formula & symmetry & case & functional & ionization potential [eV] \\
\hline
Ba2Ca2BiSbS & I4mm & (112) surface, ending in half a plane of Ca over Ba and Sb, from the bulk band edges & HSE & 2.74 \\
Rb$_2$S$_5$(011) surface & P2$_1$2$_1$2$_1$ & top layer Rb (out of Rb$_2$S$_2$), then a half-occupied layer of S, RbS$_2$ (out of Rb$_2$S$_2$) and S, from the bulk band edges & HSE & 4.07 \\
anorpiment (As$_2$S$_3$) & P$\bar{1}$ & (001) slab, top layer S, then As, S, As, S and S, from the bulk band edges & r2SCAN+rVV10 & 5.72 \\
Mn2GeS4 & Pnma & (110) surface, ending in half a plane of Mn over 2 S, GeS2, Mn, half a plane of Mn and Mn, from the bulk band edges & r²SCAN & 4.08 \\